First-principles data

Crystal  Symmetry  Functional  Formation energy per atom [eV per atom]
orthorhombic Nb3Mo3CuAl  #25  PET-OMat-S (machine-learned potential)  -0.02